Computed values

rhombohedral B4 C2 Ti3 (space group R-3m) by r2SCAN → calculated density 4.25 g/cm^3, energy relative to the most stable decomposition products 400 meV/atom, cohesive energy Ec 6.57 eV per atom, Fermi-level density of states 0.32 per eV per atom
cubic O19 Pb4 Rh6 (space group I23) by r2SCAN → average volume per atom 12.9 A^3/atom
cubic Ga16 Pt16 Ta15 Ti1 (space group I-43m) by PBEsol → magnetization M 0.00 μB/atom
(011)-oriented triclinic Cs8 F21 H3 K4 La4 surface (space group P-1) by r2SCAN → specific surface energy 0.29 J m-2